| formula | symmetry | system | functional | remark | result |
|---|---|---|---|---|---|
| tetragonal Cs2SnBrI3 | No. 107 | - | DFT-HSE06 | - | calculated smallest direct gap 1.369 eV |
| C49 ZrSi2 | - | at 15 gigapascals | mTASK | - | density of states within about 0.2 eV of the Fermi level 0.151 states/eV per atom |
| monoclinic MgHg3Se4 | No. 7 | +1% uniaxial deformation along [001] | DFT-r2SCAN | - | volume 29 Å³ per atom |
| Ga2Al4P5As | P3m1 | -3% biaxial strain in the (0001) plane | DFT-HSE06 | - | calculated band gap 1.6 eV |
| trigonal Ba2MnZnO2SeS | No. 156 | - | SOGGA | - | largest spin moment on one atom 4.256 μB |
| orthorhombic Fe2Pt2Ni3 | No. 65 | - | DFT-PBEsol | - | magnetic moment 1.1 μB per atom |
| AgZrPd2 | P63/mmc | - | DFT-r2SCAN | - | formation energy -0.4 eV per atom |
| orthorhombic MgZn5S6 | No. 21 | under uniaxial strain of -3% in the [001] direction, other dimensions fixed | DFT-HSE06 | - | onset of strong absorption (10 per μm) 4.932 eV; reflectance at 589 nm 15.57 %; refractive index at 589 nm 2.303; extinction coefficient at 589 nm 0.000; refractive index at 193 nm 3.150; extinction coefficient at 193 nm 0.825 |
| As5P | - | sheet, biaxial strain ε_∥ = +3% | DFT-PBEsol | doubtful: the gap is so narrow that the bands may be inverted | hole mass (harmonic mean over directions) 0.352 m_e |
| hexagonal RbKSc2S4 | No. 187 | - | BLYP | - | calculated smallest direct gap 2.477 eV |
| tetragonal HfGeSi2O8 | No. 119 | - | DFT-PBEsol | - | hole mass (harmonic mean over directions) 1.957 m_e |
| hexagonal Ta3RhFe2Al3 | No. 189 | lattice fixed to that of Hf3RhFe2Al3 | DFT-PBEsol | - | transverse speed of sound in a polycrystal 2.460 km/s; elastic Debye temperature 328.8 K |